formula; space group; case; method; remark; result; experiment
tetragonal SrCdSi3; I4mm, tetragonal; -; PBE; -; formation enthalpy -0.08 eV/atom; -
triclinic AlIn3Ga2N6; P1, triclinic; -; MACE-MPA-0+D3(BJ) (machine-learned potential); -; formation enthalpy -0.48 eV/atom; -
ZrO2; P42/nmc; -; RPBE; doubtful: it includes the strain energy of another functional's geometry; formation enthalpy -3.26 eV/atom; ZrO2 (monoclinic, P21/c): formation enthalpy = -258.5 kcal/mol (298 K)
alpha-Si3N4; P31c; Ga substituting for Si (site 1 of 2), 1 in 12; LDA; doubtful; "total spin moment m_s of the cell 0.500 μB; maximum atom-resolved spin moment 0.051 μB"; -
orthorhombic TiTaWMo; Cmm2, orthorhombic; -; LDA; -; "unit-cell parameter a 3.159 Å; b 4.509 Å; c-axis length 8.744 Å; mass density 13.56 g/cm3; mean NN distance 2.673 Å; minimum distance between any two atoms 2.645 Å"; -
ZnCdTe2; R3m; neutral Te vacancy (next to 3 Cd and 1 Zn), 28-atom cell; PBE; -; "average outward breathing displacement of the defect's nearest neighbours -0.386 Å; largest atomic shift in the host crystal 0.775 Å"; -
AlFeP2S6; -; sheet; RPBE; -; EA 4.01 eV; -
In2AlN3; -; (100) film, about 10 Å thick (on the ordered crystal's own axes), with Sb for the outermost In; PBE; -; EA 3.12 eV; -
Na2Se; -; (110) film, about 10 Å thick, with Ag for the outermost Na; PBE; -; "mean NN distance 2.780 Å; separation of the outermost nuclei along the surface normal 7.111 Å; minimum distance d_min from a substitution site to any atom in the rest of the slab 2.690 Å"; -
VO2; -; (100) film, thickness of about 9 Å, with substitution of the outermost O by S; AM05; -; workfunction 5.65 eV; -
hexagonal TiMoN2; P-6m2, hexagonal; Sb substitutional on Mo, with 25% antimony; PBEsol; -; near-Fermi-level density of states (DOS, window half-width ≈ 0.4 eV) 0.418 states/eV per atom; -
monoclinic ordered In0.25Al0.75As0.5Sb0.5; Pm, monoclinic; -; LDA; -; formation enthalpy -0.27 eV/atom; -